r²SCAN predicts that Ba2Sn in Fm-3m has a shear elastic modulus of 11 GPa and a Young's modulus of 27 GPa.
r²SCAN gives post-perovskite CaO3Pt a shear elastic modulus of 81 GPa and a Young's modulus of 209 GPa.
r2SCAN+rVV10 predicts that S10Se5Si4Sn8Te in P1 has a shear elastic modulus of 11 GPa and a Young's modulus of 28 GPa.
r²SCAN predicts that BaI2O6 in Pa-3 has a shear elastic modulus of 5 GPa and a Young's modulus of 12 GPa.
r2SCAN+rVV10 gives CuGe2P3 in Imm2 a shear elastic modulus of 58 GPa and a Young's modulus of 144 GPa.
r²SCAN gives Hf4NbOScTc2 in P4/mmm a shear elastic modulus of 71 GPa and a Young's modulus of 185 GPa.
r²SCAN predicts that AsO3Y in P2_1/c has a shear elastic modulus of 54 GPa and a Young's modulus of 138 GPa.
PBEsol predicts that Li2In3Ge3 in P-3m1 has a shear elastic modulus of 24 GPa and a Young's modulus of 60 GPa.
r²SCAN predicts that LuScO3 (lutetium scandium oxide) in P6_3cm has a shear elastic modulus of 77 GPa and a Young's modulus of 200 GPa.
r2SCAN+U predicts that Be4CuFO4 in P3m1 has a shear elastic modulus of 109 GPa and a Young's modulus of 276 GPa.
r2SCAN+U predicts that NiPd4O5 (nickel palladium oxide) in Cccm has a shear elastic modulus of 41 GPa and a Young's modulus of 114 GPa.
r2SCAN+rVV10 predicts that Be4VS5 (beryllium vanadium sulfide) in P3m1 has a shear elastic modulus of 59 GPa and a Young's modulus of 146 GPa.
r2SCAN+rVV10 gives Zr3SeS5 in Pmn21 a shear elastic modulus of 29 GPa and a Young's modulus of 72 GPa.
r2SCAN+rVV10 gives Al2CdP4Si in I-42m a shear elastic modulus of 47 GPa and a Young's modulus of 120 GPa.
r²SCAN gives BaInO3 in Pm-3m a shear elastic modulus of 46 GPa and a Young's modulus of 122 GPa.
r²SCAN gives ZnSc8Hf6N15 (zinc scandium hafnium nitride) in R3m a shear elastic modulus of 157 GPa and a Young's modulus of 382 GPa.